DFT results

OH-covered m-HfO2(-111) (terminal hydroxyls: 2.3 nm⁻², bridging hydroxyls: 2.3 nm⁻²), reaction O-H* + HfCl4 → O-HfCl3* + HCl at a full inhibitor layer of butanethiol (bound by BuSH + OH* → C4H9S* + H2O; 3.8 per nm²), 1.31 nm² cell, gas at 10 Pa
functional: transition-state theory on optB88-vdW//r2SCAN+rVV10
remark: not checked against measurements; from a constrained structure, not a true saddle; other bonds change too; the true top may be higher; with estimated vibrations
log10 of the net rate per site in s⁻¹, ignoring competing reactions (150 °C): -7.7
log10 of the net rate per site in s⁻¹, ignoring competing reactions (250 °C): -6.5
log10 of the net rate per site in s⁻¹, ignoring competing reactions (350 °C): -5.7

clean W(110), reaction [C6H6N]* + Hf(MeCp)2Me2 → Me* + [C6H6N]Hf(MeCp)2Me* (Hf(MeCp)2Me2 = dimethylbis(methylcyclopentadienyl)hafnium) at a full inhibitor layer of aniline (bound by aniline → C6H6N* + ½ H2; 2.7 per nm²), 1.48 nm² cell
functional: r2SCAN+rVV10
reacting Hf-N distance at the transition state: 2.99 Å
reacting Hf-C distance at the transition state: 4.42 Å
reacting C-W distance at the transition state: 3.12 Å
reacting N-W distance at the transition state: 3.48 Å

OH-terminated amorphous SiO2 (4.1 OH nm⁻²), bis(1-dimethylamino-2-propoxo)copper adsorbed on a full inhibitor layer of (dimethylamino)trimethylsilane (bound by SiMe3(NMe2) + H* → SiC3H9* + C2H7N; 2.8 per nm²), 1.45 nm² cell
functional: r2SCAN+rVV10
remark: not checked against measurements; crowded by its periodic images; one patch of a glass that a learned potential made; the slab has a lower form
molecular adsorption energy (negative if bound): -0.70 eV

clean (100)-oriented TiN surface, reaction SiH3(NSi2H6) → SiH2(NSi2H6)* + H* at a full inhibitor layer of butanethiol (bound by BuSH → C4H9S* + ½ H2; 5.6 per nm²), less one molecule per cell,, 1.78 nm² cell, gas at 10 Pa
functional: transition-state theory on optB88-vdW//r2SCAN+rVV10
remark: not checked against measurements; its electronic state is in doubt; the reference layer relaxed to a lower form; with estimated vibrations
Arrhenius activation energy of the reaction from the adsorbed state (250 °C): 1.57 eV
log10 of the rate constant of the reaction from the adsorbed state in s⁻¹ (250 °C): -6.7

clean Ru(0001), reaction Ru(tmm)(CO)3 → C7H5O3Ru* + H* (by C-H scission; Ru(tmm)(CO)3 = tricarbonyl(trimethylenemethane)ruthenium) at a full inhibitor layer of 1,3-diisopropylimidazol-2-ylidene (bound by IiPr → C9H15N2* + ½ H2; 1.9 per nm²), 1.57 nm² cell
functional: r2SCAN+rVV10
remark: not checked against measurements; the inhibitors move aside, over an unknown barrier
transition-state energy (relative to the separated reactants): 0.42 eV
activation barrier (from the adsorbed state): 0.90 eV
shift of the transition-state energy by the inhibitor (inhibited less uninhibited surface, each at its best site): 4.05 eV
reaction energy (from the separated reactants to the adsorbed products): -0.26 eV